DFT results

1. GeO2 [No. 15]: HSE06 computed electronic band gap 5.12 eV [expt.: GeO2 (amorphous): optical gap = 5.6 eV (absorption edge, fused glass)]
2. Ti4Zr2BaO13 [No. 12]: r2SCANh, of the electrons alone, at long wavelengths optical anisotropy Δn 0.063, refractive index n 2.095
3. Na12Sr2CaC9N18 [No. 164]: r²SCAN static k value 9.8
4. LaBeSi [P63/mmc]: r²SCAN mode Grüneisen parameter γi for the highest zone-centre optical mode 1.41, pressure derivative of the highest zone-centre vibrational frequency 8.86 cm⁻¹ per GPa, frequency of the highest optical mode at q = 0 neglecting LO–TO splitting 520 cm^-1, pressure coefficient of the highest-frequency Raman mode 9.53 cm⁻¹ per GPa, bulk modulus from hydrostatic compression 83 GPa, frequency increase Δω of the highest Raman mode on a linear contraction of 1% 23.7 cm^-1